Simulation summary

When a surface O atom (bonded to 3 Ti, and to Ti of the adsorbate; 0.5 Å below the adsorbate-free surface's top heavy atom) beside the adsorbed product of the step Ti(OiPr)4 → Ti(OiPr)3* + OiPr* on clean anatase TiO<sub>2</sub>(101) (areal coverage of 0.86 per square nanometer) is calculated with r²SCAN+rVV10 (remark: the product may have lower forms), the shortest O-Ti bond distance is 2.01 Å, the longest O–Ti bond is 2.10 Å and the r(O_surf–Ti_ads) is 2.12 Å.